First-principles data

r²SCAN gives an O atom (bonded to 1 In and 2 Ga at 1.83 to 2.14 Å) in a-InGaZnO4 obtained at a quenching rate of 3 K ps⁻¹ (undefected host, quenched structure no. 4) (remark: such values missed their lab check; a learned potential made the glass) a nuclear quadrupole coupling constant C_Q of ¹⁷O of 6.19 MHz and an EFG asymmetry parameter η of 0.14.